Calculated properties

bare Ru(0001) surface, O atom (bonded to S, and to Ru of the surface; one of 2 alike) of intact adsorbed SO2, adsorbed at a surface density of 0.99 × 10¹⁴ per cm² by RPBE ΔSCF on r2SCAN+rVV10 geometries (remark: not checked against measurements) -> core-level O 1s binding-energy shift (relative to O bonded to S in gaseous SO2, after adding the adsorbate-free surface's work function) -4.60 eV
α-cristobalite SiO2(101) with 4.9 Q³ silanols/nm², Al atom (in C9H23Al2O2; bonded to 2 O and 2 C) of the adsorbed product of the step O-SiMe3* + [AlMe2(OiPr)]2 → O-Al2Me3(OiPr)2* + SiMe4 (earlier: SiMe3(NMe2) binds at O-H and loses NMe2 as HNMe2), adsorbed at a surface density of 0.61 × 10¹⁴ per cm² by r2SCAN ΔSCF on r2SCAN+rVV10 geometries (remark: not checked against measurements; the product may have lower forms) -> core-level Al 2p3/2 binding-energy shift (relative to Al bonded to 2 O and 2 C in gaseous [AlMe2(OiPr)]2) 0.22 eV, initial-state part of the Al 2p3/2 shift (relative to Al bonded to 2 O and 2 C in gaseous [AlMe2(OiPr)]2) 0.74 eV, final-state (screening) part of the Al 2p3/2 shift (relative to Al bonded to 2 O and 2 C in gaseous [AlMe2(OiPr)]2) -0.52 eV
the reaction Ti(NH)F3* → Ti(HF)NF2* on N/Ti-terminated TiN(100) by harmonic transition-state theory on optB88-vdW//rev-vdW-DF2 (remark: the same calculation in rev-vdW-DF2 missed its lab check on barriers) -> log10 of the forward rate constant in s⁻¹ (200 °C) -12.8, log10 of the forward rate constant in s⁻¹ (300 °C) -8.1, log10 of the forward rate constant in s⁻¹ (400 °C) -4.8
O vacancy binding two H atoms in a-InGaZnO4 by DD-PBE0 (remark: a learned potential made the glass; not checked against measurements; a larger cell would probably lower r2SCAN's barrier at some sites) -> standard deviation over sites of the lowest single-hop barrier (charge 0, from two H on metals to H2) 0.17 eV
an isolated pair of neutral Be and B atoms, lowest electronic state found, positive if the B end is positive by scalar-relativistic r2SCAN -> dipole moment (0.25 Å apart) -0.51 D, dipole moment (0.3 Å apart) -0.65 D, dipole moment (0.35 Å apart) -0.78 D, dipole moment (0.4 Å apart) -0.93 D, dipole moment (0.45 Å apart) -1.08 D, dipole moment (0.5 Å apart) -1.23 D
surface reaction C4(star, ad) → CCC(ad) + C(ad) on the Al-terminated Al3Ti(110) slab, star-C4: three bare carbon atoms around a fourth by optB88-vdW//rev-vdW-DF2 (remark: not checked against measurements) -> reaction energy (each species adsorbed separately) -1.02 eV
bixbyite In2O3, substitutional B impurity at the O site by DFT-HSE06 (remark: may be too deep; an unsure finite-size correction; a charge may not be stable; the host's gap may be too narrow; a less sure level) -> transition level above valence band (+5/+4) 1.74 eV, transition level below conduction band (+5/+4) 0.86 eV
gaseous Bi(vinyl)3, name: trivinylbismuth by ωB97M-V//ωB97X-D3(BJ) (remark: the ion is at best metastable) -> Bi 6p share of the extra electron's orbital in the relaxed anion 46 %, C 2p share of the extra electron's orbital in the relaxed anion 36 %, C 2s share of the extra electron's orbital in the relaxed anion 9 %, share of the extra electron's orbital in the relaxed anion that lies outside the free atoms' occupied shells 4 %, root-mean-square radius of the extra electron's orbital in the relaxed anion 2.5 Å
beta-Si3N4 (0001) with 6.0 OH and 6.0 NH groups per nm², reaction O-H* + MoO2Br2 → O-MoO2Br* + HBr, surface cell area 1.50 nm² by HSE06-D3(BJ)//r2SCAN+rVV10 (remark: r2SCAN+rVV10 missed its lab check on barriers; the slab has a lower form) -> activation barrier (from the adsorbed state) 0.98 eV, transition-state energy (relative to the separated reactants) 0.07 eV
gas-phase dissociative attachment (e + GeH3(NH2) → NH2⁻ + GeH3) by r2SCAN-D4//ωB97X-D3(BJ) (remark: not checked against measurements) -> thermochemical threshold energy at 0 K 2.78 eV
monoclinic ZrO2(-111), hydroxylated (4.5 bridging OH per nm²), RuO4 adsorbed, surface cell area 1.33 nm² by rev-vdW-DF2//r2SCAN+rVV10 (remark: not checked against measurements; includes a rearrangement of the surface) -> molecular adsorption energy (negative if bound) -1.08 eV
hexagonal Mo1 P1 [P-6m2], freestanding (0001) thin film (t = 0.8 nm), thickness 5 atomic layers, two Mo-terminated surfaces, plus an ordered top-side N adlayer, areal density 5.5 at./nm², T = 300 K, I ∥ [1-100] by PBEsol + non-self-consistent spin-orbit coupling on rescaled r2SCAN geometries (remark: not checked against measurements) -> ballistic conductance per width 4.94 G₀/nm, ballistic conductance per cross-sectional area 0.485 ×10¹⁵ S/m², ratio to the bulk's ballistic conductance per area 0.783, ratio to the bulk's conductivity (at the same constant relaxation time) 0.293
neutral In atom interacting with a neutral Pb atom in vacuum, classical trajectories on the repulsive branch of the lowest potential curve found, Pb impinging on stationary In, laboratory impact energy by scalar-relativistic r2SCAN (remark: not checked against measurements) -> nuclear stopping cross section (at 280 eV) 757 eV Å², nuclear stopping cross section (at 841 eV) 1510 eV Å², nuclear stopping cross section (at 2805 eV) 2910 eV Å², nuclear stopping cross section (at 8414 eV) 4900 eV Å²
Si [Fd-3m], periodically ordered alloy containing 1 In_Si per 16 Si lattice sites, Si15In (F-43m), uncharged cell, stretched in the [111] direction with all other strains free to relax by DFT-r2SCAN -> transverse strain (perpendicular to the load and to [1-10], at 1% tensile strain) -0.3 %, transverse strain (perpendicular to the load and to [1-10], at 2.5% tensile strain) -0.7 %, transverse strain (perpendicular to the load and to [1-10], at 5% tensile strain) -1.2 %, transverse strain (perpendicular to the load and to [1-10], at 7.5% tensile strain) -1.6 %, transverse strain (perpendicular to the load and to [1-10], at 10% tensile strain) -1.8 %, transverse strain (perpendicular to the load and to [1-10], at 12.5% tensile strain) -2.0 %
alpha-Al2O3 [R-3c], vacancy of Al, charge +1, spin 1, about C1 symmetry, nucleus: Al with 6 O at 1.81 to 2.00 Å, 1.93 Å from the atom with the most spin by DFT-HSE06 (remark: the state is in doubt; the isotropic part lacks core polarization) -> isotropic ²⁷Al hyperfine coupling a -10.8 MHz, axial ²⁷Al hyperfine coupling b (A∥ = a + 2b) 0.61 MHz
polar orthorhombic ZrO2 (space group 29) with cation-site Mg at 9.38% and compensating O vacancies on 4.69% of the O sublattice, stress-free, Zr29Mg3O61 SQS supercell, one configuration by DFT-PBEsol (remark: not checked against measurements; a more distorted form of the stress-free polar phase is lower) -> Hill bulk modulus 179 GPa, Hill shear modulus 80 GPa
amorphous HfO2 film surface with an areal OH density of 6.7/nm², reaction O-H* + HfCp(NMe2)3 → O-Hf(C5H5)(NMe2)2* + HNMe2 (HfCp(NMe2)3 = (cyclopentadienyl)tris(dimethylamido)hafnium) at a full inhibitor layer of hexanethiol (bound by HexSH + OH* → C6H13S* + H2O; 4.2 per nm²), less one molecule per cell,, 1.19 nm² periodic slab, gas held at 10 Pa by transition-state theory on rev-vdW-DF2//r2SCAN+rVV10 (remark: not checked against measurements; a surface atom is drawn up, over an unknown barrier; an unconfirmed saddle; one patch of a glass that a learned potential made; with estimated vibrations) -> log10 of the net rate per site in s⁻¹, ignoring competing reactions (150 °C) -20.4, log10 of the net rate per site in s⁻¹, ignoring competing reactions (250 °C) -17.8, log10 of the net rate per site in s⁻¹, ignoring competing reactions (350 °C) -16.1
surface step (CH3)3CN* + O* → CH3C(CH2)(CH3)N* + OH* on the (111) face of molybdenum by RPBE//rev-vdW-DF2 (remark: not checked against measurements) -> reaction energy (each species adsorbed separately) 0.39 eV
gaseous OsOCl3⁺, triplet, cation of: trichlorooxoosmium by ωB97X-D3(BJ) -> Os-O distance 1.647 Å, Os-Cl distance (center to ligand) 2.161 Å, Cl-Os-Cl angle 105 degrees, Cl-Os-O angle 114 degrees
the gas-phase dissociative ionization e⁻ + Nb(NEt2)2 → Nb(NEt2)⁺ (rearranged) + NEt2 + 2 e⁻ by B2GP-PLYP-D3(BJ)//ωB97X-D3(BJ) (remark: not checked against measurements) -> thermochemical threshold energy at 0 K 9.42 eV
CH3N(CH2)CHC(CH2)O adsorbed on Ni-terminated δ-Ni2Si(100) (axes b < a < c) by optB88-vdW//rev-vdW-DF2 (remark: the same calculation in rev-vdW-DF2 missed its lab check) -> formation energy (against CH4(g), H2O(g), NH3(g) and H2(g)) 4.77 eV
the gas-phase reaction [Bi(OiPr)3]2 → 2 Bi(OiPr)3 by ωB97M(2)//PBE0-D3(BJ) (remark: not checked against measurements) -> dissociation enthalpy at 298 K 83.4 kJ/mol
bare Ir(111) surface, Si atom (in SiH; bonded to H, and to 3 Ir of the surface; one of 2 alike) of reacted Si2H6 (split into H2Si2 (on Ir) and 4 × H (on Ir)), adsorbed at a surface density of 0.98 × 10¹⁴ per cm² by PBEsol ΔSCF on r2SCAN+rVV10 geometries (remark: its lab check passed, but had no case like this; other products may be lower) -> core-level Si 2p3/2 binding energy (from the Fermi level, calibrated to one measured line) 99.91 eV
orthorhombic B4 Re1 Y1 [Pbam], geometry optimized at the r²SCAN level, axis convention c < a < b by LAK -> ballistic conductance per area (across the (001) plane) 0.237 ×10¹⁵ S/m², ballistic conductance per area (across the (100) plane) 0.287 ×10¹⁵ S/m², ballistic conductance per area (across the (010) plane) 0.194 ×10¹⁵ S/m², ballistic conductance per area (across the (110) plane) 0.273 ×10¹⁵ S/m², ballistic conductance per area (across the (101) plane) 0.266 ×10¹⁵ S/m², ballistic conductance per area (across the (011) plane) 0.237 ×10¹⁵ S/m²
electron-attachment-induced cleavage of vapor-phase SnCl2(NH2)2 into neutral SnCl(NH2)2 and the atomic chlorine anion by r2SCAN-D4//ωB97X-D3(BJ) (remark: not checked against measurements) -> thermochemical threshold energy at 0 K 0.07 eV
amorphous-state HfF4, reaction HfI3* + F* + HI(g) → HfI4* + HF(g) at a top Hf atom (originally bonded to 6 F), 1.39 nm² supercell by ωB97M-V//r2SCAN+rVV10 (remark: not checked against measurements; a state may be metastable; one site of one small amorphous model) -> reaction energy of the ligand's uptake 1.10 eV
O vacancy near the interfaces of HfO2 over SiO2 on Si(001), in a-HfO2, 1.1 Å from interface 2, the first SiO2–HfO2 interface, 3-fold Hf-coordinated site by HISS (remark: one site in one model; a metastable level in HSE06; not converged with the cell's size; a lower structure may be missing; the same calculation in HSE06 missed its lab check) -> transition level above valence band of Si (+2/+1) 1.14 eV
aqueous equilibrium [Zr(OH)4(H2O)2] + HSO3⁻ + H⁺ ⇌ [Zr(SO3)(OH)2(H2O)4], ligand, in any protonation state: sulfite by DLPNO-CCSD(T)/CBS//B3LYP-D4 plus ωB97M-V/SMD solvation with no outer waters and a literature proton hydration energy (remark: not checked against measurements, and ωB97M-V/SMD's mean absolute error on binding constants is 8.1 log units) -> log10 of the equilibrium constant at 25 °C 8.7
neutral Mg atom interacting with a neutral Bi atom in vacuum, lowest-lying state found, measured from the free-atom dissociation limit by scalar-relativistic PBE0 (remark: not checked against measurements) -> interaction energy (0.25 Å apart) 9414.4 eV, interaction energy (0.3 Å apart) 6062.5 eV, interaction energy (0.35 Å apart) 4103.7 eV, interaction energy (0.4 Å apart) 2878.2 eV, interaction energy (0.45 Å apart) 2063.4 eV, interaction energy (0.5 Å apart) 1506.1 eV
SiHF3* → SiHF2* + F* on Co/Si-terminated CoSi(100) by rev-vdW-DF2 -> Si-F distance in the transition state (breaking bond) 2.37 Å, magnitude of the transition state's imaginary frequency (rigid slab) 34 cm-1, net Bader charge on the adsorbate in the transition state -0.72 e, zero-point correction to the forward barrier -0.03 eV
[Zn(H2O)6]²⁺ + C2H4NO2⁻ = [Zn(C2H4NO2)(H2O)4]⁺ + 2 H2O (aqueous), ligand, in any protonation state: acetohydroxamate by DLPNO-CCSD(T)/CBS//B3LYP-D4 plus ωB97M-V/SMD solvation with no outer waters (remark: the same calculation in ωB97M-V/SMD missed its lab check; the method's mean absolute error on like measurements is 9.5 log units) -> log10 of the binding constant at 25 °C 17.3
H2Se on an otherwise clean Cu(111) surface, intact molecule, surface coverage 1.14 nm^-2 by rev-vdW-DF2 -> shortest bond from adsorbate Se to surface Cu 2.53 Å